Simulation summary

## hexagonal Ni₃MgB₂ (P6₄22, #181)
DFT (r2SCAN) results
elastic compliance sum S11 + S12 at 0 K: 2.27 1/TPa
S13 at 0 K: -0.50 1/TPa
S33 at 0 K: 2.44 1/TPa

## monoclinic NiMgP₂O₇ (C2, #5)
r2SCAN+U results
calculated VBM–CBM gap: 4.44 eV

## NbMoO4 (Cmmm)
PBEsol+U results
remark: has imaginary modes
high-frequency relative permittivity: 7.09
real part of the refractive index: 2.66
birefringence δ: 0.511
reflectance in the transparent region below the gap: 0.206
electronic polarisability: 11.4 Å³ per formula unit
largest ω_LO among the polar modes: 791 cm-1

## Pb2Ti3O8 (C2/m), holes
HSE06 with spin–orbit coupling results
Seebeck coefficient at room temperature and a carrier concentration of 1e+18 cm⁻³: 456 μV/K
Seebeck coefficient at room temperature and a carrier concentration of 1e+19 cm⁻³: 262 μV/K
Seebeck coefficient at room temperature and a carrier concentration of 1e+20 cm⁻³: 99 μV/K
Seebeck coefficient at room temperature and a carrier concentration of 1e+21 cm⁻³: 25 μV/K